Task: estimate the PW91 result for ScGaAl2N4 [P-42m].
Answer: harmonic average of the effective mass of holes over crystal directions 2.326 m0

Task: estimate the GFN1-xTB (tight binding) result for titanium dioxide(B) (uniaxial strain ε = +1.2% along [001]) (remark: doubtful).
Answer: harmonic average of the effective mass of holes over crystal directions 2.897 m0
Measurements on unstrained TiO2 (anatase, I41/amd) find a hole mass of 0.8 m_e.

Q: What does r2SCAN give for Ga5ScN6 [R3, rhombohedral]?
A: The harmonic average of the effective mass of holes over crystal directions is 0.574 m0.

Task: estimate the PBE+D3(BJ) result for Sn3SiS2Se6 [P-3m1, trigonal].
Answer: harmonic average of the effective mass of holes over crystal directions 1.935 m0

Task: estimate the PBE result for ScInO3 [R32, rhombohedral] (remark: doubtful).
Answer: harmonic average of the effective mass of holes over crystal directions 1.465 m0

Q: What does r2SCAN give for NaY2FeO6 [R-3, rhombohedral] (uniaxial strain ε = +1.5% along [0001])?
A: The harmonic average of the effective mass of holes over crystal directions is 3.620 m0, the largest atomic spin magnetic moment is 2.606 μ_B, the E_strain is 1.133 meV/atom and the applied uniaxial stress (σ > 0 for tension) is 2.349 GPa.

Q: What does WC give for lead metasilicate [Pm-3m, cubic] (ε_biax = -1.6% in the (111) plane)?
A: The harmonic average of the effective mass of holes over crystal directions is 0.468 m0.

Task: estimate the AM05 result for matlockite (PbFCl) [P4/nmm, tetragonal] (remark: doubtful).
Answer: harmonic average of the effective mass of holes over crystal directions 1.565 m0